DFT results

Formula; Space group; Case; Method; Frequency ω at which the normalized cumulative κL of 100 nm grains reaches 50% [cm^-1]; Frequency ω at which the normalized cumulative κL of 100 nm grains reaches 90% [cm^-1]
Cu2CdGeTe3Se; #8; 300 K; r2SCAN+rVV10; 39; 93
Ca2MnWO6; #146; 300 K; r2SCAN+U; 69; 205